DFT results

formula & symmetry & functional & calculated band gap [eV] \\
\hline
SrPbF6 & R-3 & r2SCAN+D3(BJ) & 3.37 \\